| Formula | Space group | System | Functional | Lattice strain perpendicular to the (0001) planes [%] |
|---|---|---|---|---|
| trigonal TaW2MoN4 | P3m1 | ε_biax = -1.2% in the (0001) plane | PBEsol | 1.062 |